Simulation summary

the reaction cyclo[CH(SiCl2)CHCHCHCH]* → (Cp)* + SiCl2* on Co/Si-terminated CoSi2(110); optB88-vdW//rev-vdW-DF2 (remark: the same calculation in rev-vdW-DF2 missed its lab check; the saddle has no imaginary mode on a rigid slab); energy barrier for the surface reaction from the adsorbed initial state: 0.80 eV
the reaction NH3* → NH2* + H* on Ru(0001) precovered with 2.0 tmm per nm², 1.02 nm² cell, tmm: trimethylenemethane; harmonic transition-state theory on optB88-vdW//rev-vdW-DF2 (remark: the same calculation in rev-vdW-DF2 missed its lab check on clean surfaces' barriers); log10 of the forward rate constant in s⁻¹ at 200 °C: 2.0; log10 of the forward rate constant in s⁻¹ at 300 °C: 3.8; log10 of the forward rate constant in s⁻¹ at 400 °C: 5.1; log10 of the reverse rate constant in s⁻¹ at 300 °C, per site at unit coverages: 0.6
B3-type ZnO with Be at 4.17% cation-site occupancy, stress-free, one quasi-random Zn46Be2O48 cell; GGA-PBEsol (remark: not checked against measurements); unit-cell dimension a: 4.514 Å
amorphous In-Zn-O with In:Zn = 1:1, Zn atom (bonded to 4 O; 3.35 Å from the defect) at an O vacancy holding two H (charge 0; as two H on metals; the missing O was bonded to 4 In; nearest metals In at 2.1 Å, In at 2.1 Å, In at 2.3 Å, In at 2.5 Å and In at 3.5 Å); r²SCAN (remark: such values missed their lab check; a learned potential made the glass; includes a lasting rearrangement of the glass); C_Q (e²qQ/h) of ⁶⁷Zn: 10.8 MHz; EFG asymmetry parameter η: 0.81
organosilicate glass (SiCOH) with CH2 as a quarter of its bridges (modelled as Si32C16O48H32), one triplet O2 molecule, at one cell's lowest site, centred 2.33 Å from the nearest atom of the undisturbed glass, closest contact O to H 2.52 Å, at rest; r2SCAN+rVV10 (remark: the glass is a bond-switching model; the search can miss sites where the gas takes an electron or reacts); highest harmonic frequency of the guest (host atoms fixed): 1640 1/cm; 2nd highest harmonic frequency of the guest (host atoms fixed): 120 1/cm; 3rd highest harmonic eigenfrequency of the guest with the glass immobilised: 90 1/cm; 4th highest harmonic normal-mode frequency of the gas species with the glass network fixed: 90 1/cm; 5th highest harmonic normal-mode frequency of the gas species with the glass network fixed: 60 1/cm; 6th highest harmonic normal-mode frequency of the gas species with the glass network fixed: 40 1/cm
CsCl-type RuAl(110) / about 10 Å of melt-quenched Ta2N / CsCl-type RuAl(110) junction, the lowest in energy of 3 small samples, listed from the bottom up, close-packed rows parallel; GGA-PBEsol (remark: the same calculation in r2SCAN missed its lab check; a learned potential made the glass; the film has at least partly crystallized); W_sep,rigid at the weakest cut: 4.39 J m⁻²; relaxed separation work at the cut weakest under rigid separation: 4.23 J m⁻²; rigid work of separation (between the lower RuAl and the Ta2N): 5.57 J/m²; rigid work of separation (between the Ta2N and the upper RuAl): 5.20 J/m²
interface of fcc Cu(111) with overlying CsCl-type RuAl(110), listed from the bottom up, matched at 12:5 surface cells, strained by up to 1.9%, each crystal's close-packed rows turned from the last one's by 5°; r2SCAN + Landauer transport (remark: this method missed its lab check on sharp joins of pure metals; an idealized interface; it has moments that may be an artifact); RA: 1.04 fΩ m²; mean electron reflectivity seen from the lower Cu: 51.8 %; mean reflection probability, electrons incident from upper RuAl: 59.8 %; area-normalized Landauer conductance: 0.5386 ×10¹⁵ S/m²
4H-SiC(0001), with one H on each top Si atom, after adsorbing 6.1 HCl per nm², 0.98 nm² cell; r2SCAN+rVV10 (remark: a rebuilt layer, which a real surface needn't reach; on the hexagonally stacked one of this polytype's two terraces); average Bader charge before modification on lifted surface Si bonded to 2 added Cl: 2.87 e; average Bader atomic charge after the modification, for lifted surface Si bonded to 2 of the added Cl: 2.93 e; average length of the intact Si–C back bonds before surface modification (lifted surface Si bonded to 2 added Cl): 1.879 Å; ⟨d(Si–C)⟩ after modification (unbroken back bonds, lifted surface Si bound to 2 added Cl): 1.847 Å
Er-substituted polar orthorhombic Hf0.5Zr0.5O2 with Er on 6.25% of cation sites and 1.56% of the O sites vacant to compensate it, (001) film at +2% biaxial strain, one quasi-random Hf15Zr15Er2O63 cell, single domain, axis 1 the long one and 3 along the polarization as counted from fluorite; DFT-LDA (remark: not checked against measurements); elastic tensor component C11: 314 GPa; elastic tensor component C22: 368 GPa; elastic tensor component C33: 344 GPa; elastic tensor component C23: 116 GPa; elastic tensor component C13: 101 GPa; elastic tensor component C12: 110 GPa
oxygen vacancy in amorphous InGaZnO4 (cooling rate 270 K/ps); DD-PBE0 (remark: a learned potential made the glass; not checked against measurements; in r2SCAN it would probably ionise first at most sites; a larger cell would probably lower r2SCAN's barrier at most sites); site-to-site spread (SD) of the lowest single-jump vacancy barrier, q = 0: 0.66 eV
the gas-phase reaction SiF2Cl2 → SiF2Cl + Cl; a collision-limit estimate on ωB97M-V//PBE0-D3(BJ) (remark: not checked against measurements); log10(k∞,max/s⁻¹) at 200 °C: -36.2; log10(k∞,max/s⁻¹) at 300 °C: -26.8; log10(k∞,max/s⁻¹) at 400 °C: -20.3
2H-molybdenum(IV) selenide, hafnium-for-molybdenum substitution; HSE; no-phonon line energy for hole trapping by the defect in charge state -2: 0.73 eV; reorganisation energy λ for hole capture by a centre of charge -2: 0.05 eV; luminescence band maximum for radiative capture of a hole by the defect with charge -2: 0.68 eV; luminescence band width at room temperature for capture of a hole by the defect with charge -2: 0.12 eV
isolated neutral Ti–I atom pair, lowest electronic state found, spin-unrestricted; scalar-relativistic MP2 (remark: unlike r2SCAN's); net number of unpaired electrons at 1 Å: 1; net number of unpaired electrons at 1.3 Å: 3
HfO2 (space group Pca21), Re on Hf's site; r²SCAN; nearest-neighbour Re–O distance, charge state +1: 1.97 Å; displacement of Re from the lattice site in charge state +1: 0.05 Å; nearest-neighbour Re–O distance, charge state 0: 2.01 Å; displacement of Re from the lattice site in charge state 0: 0.26 Å; nearest-neighbour Re–O distance, charge state -1: 2.04 Å; displacement of Re from the lattice site in charge state -1: 0.42 Å
Cu substitutional at the Mo site of freestanding single-layer 2H-MoS2; rev-vdW-DF2 (remark: such values missed their lab check); (−/2−) double acceptor level above the valence band: 2.07 eV; (−/2−) double acceptor level below the conduction band: -0.35 eV; vacuum-aligned ε(-1/-2): -4.09 eV
a-In–Ga–Zn–O with cation ratio In:Ga:Zn = 2:1:2, O atom (bonded to 4 In; 2.57 Å from the defect) at interstitial H (charge -1; as H on metal; nearest metals Ga at 1.7 Å, In at 1.9 Å, In at 3.0 Å, Ga at 3.0 Å and In at 3.2 Å); r²SCAN (remark: such values missed their lab check; a learned potential made the glass; usually not the lowest form at this charge); C_Q (e²qQ/h) of ¹⁷O: -1.90 MHz; EFG asymmetry parameter η: 0.50